Computed values

two-atom system of uncharged Be and Ba in free space, lowest-lying state found, classical elastic scattering, repulsive part of the interaction, vs. relative kinetic energy / scalar-relativistic PBE0 (remark: not checked against measurements) / momentum transfer cross-section σ_mt at a collision energy of 100 eV: 2.88 Å² / momentum transfer cross-section σ_mt at a collision energy of 300 eV: 1.48 Å² / momentum transfer cross-section σ_mt at a collision energy of 1000 eV: 0.645 Å² / momentum transfer cross-section σ_mt at a collision energy of 3000 eV: 0.262 Å²
two-atom system of uncharged Ar and Pd in free space, lowest-lying state found, classical elastic scattering, repulsive part of the interaction, vs. relative kinetic energy / scalar-relativistic PBE0 (remark: not checked against measurements) / momentum transfer cross-section σ_mt at a collision energy of 100 eV: 3.87 Å² / momentum transfer cross-section σ_mt at a collision energy of 300 eV: 2.40 Å² / momentum transfer cross-section σ_mt at a collision energy of 1000 eV: 1.30 Å² / momentum transfer cross-section σ_mt at a collision energy of 3000 eV: 0.638 Å²